| Formula | System | Functional | Remark | In 3d core-level binding energy shift relative to the In average in the defect-free film [eV] |
|---|---|---|---|---|
| amorphous InGaZnO4 of low density (5.53 g/cm³) | In atom (with a share of the trapped electrons; neighbours O at 2.13, 2.17, 2.21 and 2.27 Å; nearest metal In at 2.76 Å; 2.05 Å from the defect) at an O vacancy (charge 0; the missing O was bonded to 4 In; nearest metals In at 2.0 Å, In at 2.1 Å, In at 2.5 Å, In at 2.5 Å and Ga at 3.5 Å) | LAK ΔSCF on r2SCAN geometries | not checked against measurements; a learned potential made the glass | -0.05 |